Computed values

When Sc substituting for Ta in TaFeCo4 in F-43m (1 in 4) is calculated with HSE06, the near-Fermi-level density of states (DOS, window half-width ≈ 0.4 eV) is 0.390 states/eV per atom, the degree of spin polarisation around E_F is -19.49 %, the net μ_spin per cell is 36.61 Bohr magnetons and the maximum spin magnetic moment on a single atom is 3.345 Bohr magnetons.
We ran HISS on a neutral selenium monovacancy (next to 2 Hf and 1 Sn) in Hf2TaSn2Se10 in C2/m (45-atom cell) (remark: doubtful: the cells may differ in a second way, such as a distortion that only some of them made, so their differences needn't come from the stated change) and found that its near-Fermi-level density of states (DOS, window half-width ≈ 0.4 eV) is 0.148 states/eV per atom.
We ran HSE06 on a neutral Zn vacancy (site 2 of 3) in Au4Zn3In in P4/mmm (32-atom cell) and found that its near-Fermi-level density of states (DOS, window half-width ≈ 0.4 eV) is 0.231 states/eV per atom.
We ran PBEsol on a neutral V vacancy in Hf2Ti2VN5 in R-3m (40-atom cell) and found that its near-Fermi-level density of states (DOS, window half-width ≈ 0.4 eV) is 0.409 states/eV per atom.
We ran PBEsol on a neutral tin monovacancy in Ni3InSnSe2 in R-3m (28-atom cell) and found that its near-Fermi-level density of states (DOS, window half-width ≈ 0.4 eV) is 0.534 states/eV per atom.
When scandium replacing yttrium in SrY2Sn9 in P4/mmm (1 in 4) is calculated with r2SCAN, the near-Fermi-level density of states (DOS, window half-width ≈ 0.4 eV) is 0.450 states/eV per atom.
We ran MS0 on Sb substituting for Pd (site 2 of 2) in TiAl3-type Pd3In in I4/mmm (16.7% Sb) and found that its near-Fermi-level density of states (DOS, window half-width ≈ 0.4 eV) is 0.383 states/eV per atom.
When antimony replacing tellurium (site 2 of 3) in VPt3Se5Te3 in P3m1 (1 in 9) is calculated with r2SCAN+D3(BJ), the near-Fermi-level density of states (DOS, window half-width ≈ 0.4 eV) is 0.362 states/eV per atom, the degree of spin polarisation around E_F is 42.74 %, the net μ_spin per cell is 5.031 Bohr magnetons and the maximum spin magnetic moment on a single atom is 1.919 Bohr magnetons.